Calculated properties

Calculations on tetragonal CdAg (P4/mmm) with DFT-r2SCAN yield a mean density of states in a window of roughly ±0.2 eV centred on E_F of 0.251 states/eV per atom, a ⟨v_F⟩ of 15.57 10⁵ m/s, a directionally averaged bare plasma frequency of 9.257 eV, an ab-plane unscreened plasma frequency of 9.239 eV, an intraband plasma frequency ω_p (E ∥ c) of 9.295 eV and a ⟨ρλ⟩ (orientational average) of 8.928 10⁻¹⁶ Ω m². Calculations on cubic InCuAgSc (F4̄3m) (-2% (001) biaxial strain) with r²SCAN+SOC yield a mean density of states in a window of roughly ±0.2 eV centred on E_F of 0.357 states/eV per atom, a ⟨v_F⟩ of 6.126 10⁵ m/s, an E_strained − E_unstrained of 3.346 meV/atom and a mean biaxial stress (tension positive) of -1.430 GPa. Calculations on tetragonal GaMnGe (P4/nmm) with BEEF-vdW yield a mean density of states in a window of roughly ±0.2 eV centred on E_F of 0.486 states/eV per atom, an electron spin polarization in an energy window around E_F of 25.33 % and a max. atomic spin moment m_s of 2.318 μB. Measurements on it find an ordered moment of 1.66 μB (Cu2Sb type, for Mn, M(I) site). With DFT-HSE06, we obtain for tetragonal Zn₂YGe (P4/mmm) (+1.6% (001) biaxial strain) a mean density of states in a window of roughly ±0.2 eV centred on E_F of 0.237 states/eV per atom, a ⟨v_F⟩ of 10.66 10⁵ m/s, an E_strained − E_unstrained of 5.618 meV/atom and a mean biaxial stress (tension positive) of 2.865 GPa. Calculations on orthorhombic Pt₂Nb (Immm) (-1.6% (001) biaxial strain) with WC yield a mean density of states in a window of roughly ±0.2 eV centred on E_F of 0.508 states/eV per atom and a ⟨v_F⟩ of 6.446 10⁵ m/s. With optB86b-vdW, we obtain for TaRhCo4 (F-43m) a mean density of states in a window of roughly ±0.2 eV centred on E_F of 1.656 states/eV per atom, an electron spin polarization in an energy window around E_F of -62.80 % and a max. atomic spin moment m_s of 1.306 μB. Calculations on tetragonal TaZrBa₂O₆ (P4/mmm) with DFT-PBEsol yield a mean density of states in a window of roughly ±0.2 eV centred on E_F of 0.210 states/eV per atom, a Voigt–Reuss–Hill shear modulus of 92.82 GPa, a Young's modulus (Voigt–Reuss–Hill average) of 237.0 GPa, a C11 of 293.4 GPa, a C12 of 145.2 GPa and a C13 of 91.37 GPa. With AM05, we obtain for cubic Co₂LiSi (Fm3̄m) (constrained to the MnCo₂Si lattice) a mean density of states in a window of roughly ±0.2 eV centred on E_F of 0.703 states/eV per atom, a ⟨v_F⟩ of 3.328 10⁵ m/s and a max. atomic spin moment m_s of 0.000 μB. With DFT (LDA), we obtain for tetragonal Sc₂GeSi₂ (P4/mbm) (remark: doubtful) a mean density of states in a window of roughly ±0.2 eV centred on E_F of 0.432 states/eV per atom. Calculations on ZrSn2Se4Te2 (P3m1) (-0.75% biaxial strain in the (0001) plane) with r²SCAN+rVV10 yield a mean density of states in a window of roughly ±0.2 eV centred on E_F of 0.155 states/eV per atom. With HSEsol, we obtain for CrSi2-type tantalum digermanide (+1.5% [0001]/[11̄00] shear strain) a mean density of states in a window of roughly ±0.2 eV centred on E_F of 0.305 states/eV per atom, an E_strained − E_unstrained of 1.350 meV/atom and a shearing stress (τ) of 1.841 GPa. With MS-PBEl, we obtain for trigonal WZrS₂Te₂ (P3m1) a mean density of states in a window of roughly ±0.2 eV centred on E_F of 0.336 states/eV per atom. Calculations on rhombohedral W₅Nb₂ (R3̄m) with rev-vdW-DF2 yield a mean density of states in a window of roughly ±0.2 eV centred on E_F of 0.407 states/eV per atom. With SOGGA, we obtain for orthorhombic Zn₃CuMgO₅ (Imm2) a mean density of states in a window of roughly ±0.2 eV centred on E_F of 0.290 states/eV per atom, an electron spin polarization in an energy window around E_F of -75.92 % and a max. atomic spin moment m_s of 0.579 μB. Calculations on tetragonal RuVW₄ (P4/mmm) with HSE12s yield a mean density of states in a window of roughly ±0.2 eV centred on E_F of 0.593 states/eV per atom. With r²SCAN+D3(BJ)-ATM+SOC, we obtain for trigonal Zn₂Au₂CaSr (P3̄m1) a mean density of states in a window of roughly ±0.2 eV centred on E_F of 0.537 states/eV per atom. Calculations on tetragonal CoLaP (I4₁md) (-0.8% (001) biaxial strain) with BEEF-vdW yield a mean density of states in a window of roughly ±0.2 eV centred on E_F of 0.977 states/eV per atom, an E_strained − E_unstrained of 1.321 meV/atom and a mean biaxial stress (tension positive) of -1.436 GPa. With HSEsol, we obtain for cubic In₄Pt (Pm3̄m) a mean density of states in a window of roughly ±0.2 eV centred on E_F of 0.429 states/eV per atom. Calculations on orthorhombic zirconium digermanide (Fddd) (constrained to the TaGe₂ lattice) with AM05 yield a mean density of states in a window of roughly ±0.2 eV centred on E_F of 0.302 states/eV per atom. With DFT-PBEsol, we obtain for tetragonal Cr₂HfN (P4/nmm) (constrained to the HfV₂N lattice) a mean density of states in a window of roughly ±0.2 eV centred on E_F of 0.629 states/eV per atom. With DFT-HSE06, we obtain for cubic wolfram (Im3̄m) (ε = +1% along [111], all other strain components zero) a mean density of states in a window of roughly ±0.2 eV centred on E_F of 0.299 states/eV per atom and a ⟨v_F⟩ of 9.636 10⁵ m/s. With TM, we obtain for orthorhombic Ti₂GeSi₂ (Immm) a mean density of states in a window of roughly ±0.2 eV centred on E_F of 0.315 states/eV per atom. Calculations on trigonal PtReHfSe₆ (P3m1) (constrained to the HfZrPtSe₆ lattice) with DFT-PBEsol yield a mean density of states in a window of roughly ±0.2 eV centred on E_F of 0.361 states/eV per atom, an electron spin polarization in an energy window around E_F of 53.55 % and a max. atomic spin moment m_s of 1.028 μB. With MS2, we obtain for cubic GaCuRhIr (F4̄3m) a mean density of states in a window of roughly ±0.2 eV centred on E_F of 0.911 states/eV per atom and a ⟨v_F⟩ of 3.854 10⁵ m/s.